Simulation summary

r²SCAN+rVV10 gives Cs2PbHg2Te4 (space group C2/m) a first-neighbor distance r(Hg–Te) of 2.76 angstrom, a first-neighbor distance r(Pb–Te) of 3.27 angstrom and a first-neighbor distance r(Cs–Te) of 3.85 angstrom.
DFT (r2SCAN) gives Ca2Cu (space group Pnma) a mean Bader charge on calcium atoms of 1.19 e and a mean Bader charge on copper atoms of -2.38 e.
DFT (r2SCAN) predicts that BaYSn (space group P4/nmm) has a mean Bader charge on barium atoms of 1.15 e, a mean Bader charge on yttrium atoms of 1.27 e and a mean Bader charge on tin atoms of -2.42 e.
r²SCAN with spin–orbit coupling predicts that SrSnS3 (space group R-3) has a valence-band spin splitting of 0.00 meV, a k-linear spin-splitting coefficient of the valence band of 0.00 eV Å, a spin-orbit-induced spin splitting in the conduction band of 0.00 meV and a spin-splitting coefficient αCB of 0.00 eV Å.